Simulation summary

| compound | system | functional | remark | mean F-Al ICOHP (added F bonded to 1 Al) [eV] | mean F-Al bond order ICOBI (added F bonded to 1 Al) |
|---|---|---|---|---|---|
| otherwise bare amorphous Al<sub>2</sub>O<sub>3</sub> slab carrying 7.2 adsorbed HF per nm² | 1.11 nm² surface cell | r2SCAN+rVV10 | a rebuilt layer, which a real surface needn't reach; from a provisional projection; one patch of a glass that a learned potential made | -7.46 | 0.61 |